DFT results

Task: estimate the harmonic transition-state theory on rev-vdW-DF2 result for the elementary step H2O* → OH* + H* at the Al/Rh-terminated (110) surface of RhAl (remark: this method missed its lab check on barriers).
Answer: log10(kf/s⁻¹) at 200 °C 8.5, log10(kf/s⁻¹) at 300 °C 9.1, log10(kf/s⁻¹) at 400 °C 9.6, log10 kb (s⁻¹ per site, unit coverages) at 300 °C 3.3 and log₁₀ of the surface reaction probability per collision from the gas phase at 300 °C -1.7

Q: What does transition-state theory on rev-vdW-DF2//r²SCAN+rVV10 give for hexafluoroacetylacetone (enol) adsorbed on NH2/NH-terminated amorphous Si3N4 (4.3 NH2/nm², 4.3 NH/nm²) (1.16 nm² cell) (remark: not checked against measurements; one patch of a glass that a learned potential made; the slab has a lower form)?
A: The Arrhenius desorption activation energy of the intact molecule at 250 °C is 0.62 eV, the decadic logarithm of the molecular desorption rate constant in s⁻¹ at 150 °C is 10.7, the decadic logarithm of the molecular desorption rate constant in s⁻¹ at 250 °C is 12.1 and the decadic logarithm of the molecular desorption rate constant in s⁻¹ at 350 °C is 13.1.

Task: estimate the LAK on r²SCAN geometries result for an O atom (bonded to 1 Ga and 3 Zn; 3.24 Å from the defect) at an O vacancy (charge +2; the missing O was bonded to 1 In and 3 Zn; nearest metals Zn at 2.2 Å, In at 2.4 Å, Zn at 2.8 Å, Ga at 3.0 Å and Zn at 3.0 Å) in amorphous In-Ga-Zn oxide (In:Ga:Zn = 1:3:6) (remark: such values missed their lab check; a learned potential made the glass).
Answer: C_Q(¹⁷O) 2.33 MHz

Task: estimate the r²SCAN result for a Zn atom (bonded to 5 O; 3.80 Å from the defect) at an O vacancy (charge 0; the missing O was bonded to 1 In, 1 Ga and 1 Zn; nearest metals In at 1.6 Å, Ga at 1.6 Å, Zn at 2.7 Å, Zn at 3.1 Å and Ga at 3.4 Å) in amorphous InGaZnO4 (remark: such values missed their lab check; a learned potential made the glass).
Answer: zinc-67 quadrupolar coupling C_Q 11.8 MHz and EFG asymmetry parameter η 0.77

Task: estimate the transition-state theory on HSE06-D3(BJ)//r²SCAN+rVV10 result for the reaction O-[C3H9Si]* + HfCpCl3 → O-Hf(C5H5)Cl2* + [C3H9Si]Cl (HfCpCl3 = trichloro(cyclopentadienyl)hafnium) at a full inhibitor layer of (dimethylamino)trimethylsilane (bound by SiMe3(NMe2) + H* → SiC3H9* + C2H7N; 2.8 per nm²), less one molecule per cell, on amorphous SiO2 with 4.1 OH per nm² (1.45 nm² cell, gas at 10 Pa) (remark: not checked against measurements; one patch of a glass that a learned potential made; the slab has a lower form; with estimated vibrations).
Answer: log10(k/s⁻¹) from the adsorbed state at 250 °C -7.5

Task: estimate the transition-state theory on rev-vdW-DF2//r²SCAN+rVV10 result for the reaction F* + H2 → H* + HF on TiN(111), with a full layer of F in the places of the next N (0.93 nm² cell, gas at 10 Pa) (remark: r2SCAN+rVV10 missed its lab check on barriers).
Answer: log10 of the net rate per site in s⁻¹ at 150 °C, ignoring competing reactions -19.8, log10 of the net rate per site in s⁻¹ at 250 °C, ignoring competing reactions -15.5, log10 of the net rate per site in s⁻¹ at 350 °C, ignoring competing reactions -12.6 and log10 of the net rate per site in s⁻¹ at 450 °C, ignoring competing reactions -10.6

Q: What does r²SCAN+rVV10//rev-vdW-DF2 give for the reaction Al(CH3)2Cl2* + Cu* → Al(CH3)Cl2* + Cu(CH3)* on Al-terminated θ-CuAl2(001) (remark: the same calculation in rev-vdW-DF2 missed its lab check; the surface itself rearranges)?
A: The activation energy Ea (reference: reactants adsorbed separately) is 1.26 eV.

Task: estimate the PBEsol on r²SCAN+rVV10 geometries result for rutile TiO2 ((110) film at +0.5% biaxial strain, space group Imma, the ideal rutile cell's axes a ≤ b) (remark: not checked against measurements; its symmetry isn't settled).
Answer: mean Ti Born charge Z* parallel to a 6.22 e, mean Born effective charge Z*bb of Ti 6.22 e, mean cc component of the Born effective charge tensor of Ti 7.61 e, mean O Born charge Z* parallel to a -3.11 e, mean Born effective charge Z*bb of O -3.11 e and mean cc component of the Born effective charge tensor of O -3.81 e